Computed values

| compound | space group | method | result |
|---|---|---|---|
| VNbCSn | P-6m2, No. 187 | MS-B86bl | density of states within about 0.2 eV of the Fermi level 0.564 states/eV per atom |
| Sn2PtS6 | P-31m, No. 162 | r²SCAN | calculated band gap 1.75 eV |